B<sub>3</sub>CrMn<sub>2</sub>O<sub>9</sub>(100) surface (C2/c, No. 15), slab: large by the study of adsorption in HSE06 (starting from r²SCAN's structures) -> energy of adsorption of OH from the Heyd–Scuseria–Ernzerhof (HSE06) functional 1.58 eV
O<sub>3</sub>Pb<sub>2</sub>(100) surface (P2<sub>1</sub>/c, No. 14), slab: large by the study of adsorption in HSE06 (starting from r²SCAN's structures) -> energy of adsorption of OH from the Heyd–Scuseria–Ernzerhof (HSE06) functional 1.85 eV
CoCu<sub>3</sub>Mg<sub>5</sub>O<sub>9</sub>(40-1) surface (P-1, No. 2) by the study of adsorption in HSE06 (starting from r²SCAN's structures) -> energy of adsorption of OH from the Heyd–Scuseria–Ernzerhof (HSE06) functional 1.21 eV
Mg2PtTi2O8 (C2/m), (100) surface, slab: large by the study of adsorption in HSE06 (starting from r²SCAN's structures) -> energy of adsorption of OH from the Heyd–Scuseria–Ernzerhof (HSE06) functional 1.95 eV
GeMoO<sub>6</sub>Zn(001) surface (P-42<sub>1</sub>m, No. 113) by the study of adsorption in HSE06 (starting from r²SCAN's structures) -> energy of adsorption of OH from the Heyd–Scuseria–Ernzerhof (HSE06) functional 3.00 eV
α-O<sub>2</sub>Te(101) surface, slab: large by the study of adsorption in HSE06 (starting from r²SCAN's structures) -> energy of adsorption of OH from the Heyd–Scuseria–Ernzerhof (HSE06) functional 1.72 eV
KMo<sub>2</sub>Nb<sub>3</sub>O<sub>14</sub>(0001) surface (R-3m, No. 166), slab: large by the study of adsorption in HSE06 (starting from r²SCAN's structures) -> energy of adsorption of OH from the Heyd–Scuseria–Ernzerhof (HSE06) functional 2.57 eV
O<sub>2</sub>Ti(B), (001) slab, slab: large by the study of adsorption in HSE06 (starting from r²SCAN's structures) -> energy of adsorption of OH from the Heyd–Scuseria–Ernzerhof (HSE06) functional 2.43 eV